Computed values

| Compound | Symmetry | System | Functional | Remark | Thermodynamically stable defect charge state at the core, midgap Fermi level [e] | Lowest-formation-energy charge state in the bulk crystal, E_F at midgap [e] |
|---|---|---|---|---|---|---|
| Si | Fd-3m, No. 227 | helium interstitial at the extrinsic Frank partial, Burgers vector 1/3⟨111⟩, line along ⟨110⟩, fault plane (111), core structure: 5/7 ring, with every atom fourfold, one defect per 15.4 Å of line | HSE06 on r2SCAN geometries | not checked against measurements | 0.00 | 0.00 |